The reaction Si2H6(g) → Si2H5* + H* (dissociative adsorption) at neighbouring atoms of two dimers in one row (bare Si and bare Si) on otherwise H-terminated Si(001)-(2×1) (2.36 nm² surface cell) was studied in HSE06-D3(BJ)//r²SCAN+rVV10 (remark: not checked against measurements), where its ΔE_ads before reaction (negative if bound) equals -0.50 eV and its product energy referenced to the separated reactants equals -2.82 eV.

The reaction O-H* + Si(OEt)4 → O-Si(OEt)3* + EtOH (first ligand exchange) on α-cristobalite SiO2(101) with 4.9 single silanols per nm² (1.63 nm² cell) was studied in r²SCAN+rVV10 (remark: not checked against measurements), where its ΔE_ads before reaction (negative if bound) equals -1.31 eV, its reaction energy from separated reactants to separated products equals -0.89 eV, its E(separated products, best site found) − E(separated reactants) equals -1.06 eV, its energy of reaction from isolated reactants to adsorbed products, before any product desorbs equals -1.44 eV and its desorption energy of the gas-phase product equals 0.55 eV.

Within HSE06-D3(BJ)//r²SCAN+rVV10, the etch step F2(g) → F (on a further Ge and a further Si) + F (on the site's own Si), with the surface's Ge-Si parted (the first reaction of F2 near the Si-Ge dimer bond of (*Ge)2(*GeF)SiF) on 2×1-reconstructed Si0.5Ge0.5(100) surface, one F per dimer atom (initial first coordination shell of one Ge: F at 1.74 Å and Si at 2.40, 2.41, 2.46 Å, in-plane cell area 1.22 nm²) (remark: not checked against measurements; one random arrangement of the alloy) is found to have an adsorption energy of the reactant in the initial state, negative when bound of 0.00 eV and an energy of reaction, separated reactants to product of -6.61 eV.

Within r²SCAN+rVV10, the etch step (*Ge)(*GeH)2GeF + HCl(g) → (*Ge)(*GeH)GeClF + *GeH2 (HCl breaking the Ge-Ge chain bond) on Ge(110), with one H on each top Ge atom (1.36 nm² cell) (remark: not checked against measurements) is found to have an energy of adsorption before reaction (negative = favourable) of -0.34 eV and a relative energy of the product (separated reactants = 0) of 0.28 eV.